Computed values

compound, system, theory, remark, result
RuO4 on unpassivated MgO(100), 0.71 intact molecules per nm², r2SCAN+rVV10, "the gap nearly closes, so it's sensitive to the cell and method", net atoms-in-molecules (Bader) charge on the adsorbate -0.41 e; adsorption-induced vacuum level shift 0.40 eV
reaction Ru(cymene)(chd)* → Ru(chd)* + cymene* on Ru(10-15) precovered with 0.6 cymene per nm², "1.69 nm² cell, chd: 1,3-cyclohexadiene, cymene: p-cymene", harmonic transition-state theory on r2SCAN+rVV10//rev-vdW-DF2, "the same calculation in rev-vdW-DF2 missed its lab check on clean surfaces' barriers; an adsorbate's ring lies on the surface, and has nearly left its metal; it may split as it lands; the barrier may be far too high, as the path may not begin at the reactant's lowest pose; the search may have missed a lower arrangement of the layer; may be too fast, as any rise to the separated fragments isn't counted", log10 k_f(200 °C) in s⁻¹ 4.3; log10 k_f(300 °C) in s⁻¹ 5.8; log10 k_f(400 °C) in s⁻¹ 6.8
InMe3 adsorbed on bare α-Al2O3(1-102), 0.82 intact molecules per nm², r2SCAN+rVV10, not checked against measurements, binding energy to the surface (negative if bound) -1.84 eV
clean InAs(001)-β2(2×4), "reaction Si2H6(g) → SiH3* + SiH3* (dissociative adsorption; SiH3 goes to the In atom and SiH3 to the As atom) at a threefold atom at the trench's edge and the dimer atom that it bears (bare In and bare As), 2.96 nm² cell", rev-vdW-DF2//r2SCAN+rVV10, not checked against measurements, "E_ads of the unreacted molecule (negative = bound) -0.46 eV; reaction energy for the lowest-energy site found, from separated reactants to product -0.77 eV"